Computed values

According to r2SCAN meta-GGA, an added hydrogen atom in amorphous Ta4N (in the deepest energy well of each simulation box, averaged over boxes) (remark: a learned potential made the glass) has a distance from H to the nearest host atom of 1.94 Å and a coordination number of H of 3.7.